{"compound": "gas-phase reaction SH2 → SH + H", "method": "PBE0-D3(BJ)", "S-H distance to the leaving ligand in the reactant [Å]": 1.341, "total Wiberg-Mayer bond order to the leaving ligand": 0.98, "relaxed force constant of the bond that breaks [N/m]": 428, "Bader charge on the leaving ligand in the reactant [e]": -0.04, "electronic dissociation energy to unrelaxed fragments [kJ/mol]": 390}